{"compound": "amorphous In-Ga-Zn oxide (In:Ga:Zn = 4:2:3)", "system": "O atom (bonded to 3 In; 2.98 Å from the defect) at an O vacancy (charge 0; the missing O was bonded to 2 In and 1 Ga; nearest metals Ga at 1.6 Å, In at 1.8 Å, In at 1.9 Å, In at 3.1 Å and Ga at 3.3 Å)", "method": "HSE06 on r2SCAN geometries", "remark": "such values missed their lab check; a learned potential made the glass", "C_Q(¹⁷O) [MHz]": 4.70}
{"compound": "amorphous In-Ga-Zn oxide (In:Ga:Zn = 2:1:1)", "system": "O atom (bonded to 2 In and 1 Ga at 1.91 to 2.15 Å), defect-free, quenched sample 4", "method": "LAK on r2SCAN geometries", "remark": "such values missed their lab check; a learned potential made the glass", "C_Q(¹⁷O) [MHz]": 5.41}
{"compound": "amorphous In-Ga-Zn oxide (In:Ga:Zn = 3:2:1)", "system": "O atom (bonded to 1 In, 1 Ga and 1 Zn at 1.81 to 2.08 Å), defect-free, quenched sample 1", "method": "LAK on r2SCAN geometries", "remark": "such values missed their lab check; a learned potential made the glass", "C_Q(¹⁷O) [MHz]": 3.66}
{"compound": "amorphous Ga-Zn oxide (Ga:Zn = 2:1)", "system": "O atom (bonded to 1 Ga and 2 Zn; 3.00 Å from the defect) at an O vacancy holding two H (charge +2; as one H on metal and a hydroxyl; the missing O was bonded to 3 Ga; nearest metals Ga at 1.6 Å, Ga at 2.0 Å, Ga at 2.3 Å, Zn at 3.1 Å and Ga at 3.2 Å)", "method": "LAK on r2SCAN geometries", "remark": "such values missed their lab check; a learned potential made the glass", "C_Q(¹⁷O) [MHz]": 5.12}
{"compound": "amorphous Ga-Zn-O with Ga:Zn = 1:5", "system": "O atom (bonded to 1 Ga and 3 Zn at 1.90 to 2.03 Å), defect-free, melt-quenched sample 2", "method": "r2SCAN with semicore states", "remark": "such values missed their lab check; a learned potential made the glass", "C_Q(¹⁷O) [MHz]": -2.89}
{"compound": "amorphous InGaZnO4 of low density (5.24 g/cm³)", "system": "O atom (bonded to 1 In, 1 Ga and 1 Zn; 3.79 Å from the defect) at interstitial H (charge -1; as H on metal; nearest metals In at 1.8 Å, In at 2.9 Å, Zn at 3.3 Å, In at 3.4 Å and Zn at 3.5 Å)", "method": "LAK on r2SCAN geometries", "remark": "such values missed their lab check; a learned potential made the glass; usually not the lowest form at this charge", "C_Q(¹⁷O) [MHz]": 5.44}
{"compound": "amorphous Ga-Zn oxide (Ga:Zn = 1:2)", "system": "O atom (bonded to 4 Zn; 2.99 Å from the defect) at interstitial H (charge +1; as a hydroxyl; nearest metals Ga at 2.4 Å, Zn at 2.4 Å, Zn at 2.4 Å, Zn at 2.7 Å and Zn at 2.9 Å)", "method": "HSE06 on r2SCAN geometries", "remark": "such values missed their lab check; a learned potential made the glass; includes a lasting rearrangement of the glass", "C_Q(¹⁷O) [MHz]": 2.67}
{"compound": "amorphous oxide with a metal composition of In:Ga:Zn = 5:1:6", "system": "O atom (bonded to 1 In and 2 Ga at 1.85 to 2.17 Å), defect-free, melt-quenched sample 2", "method": "HSE06 on r2SCAN geometries", "remark": "such values missed their lab check; a learned potential made the glass", "C_Q(¹⁷O) [MHz]": 3.72}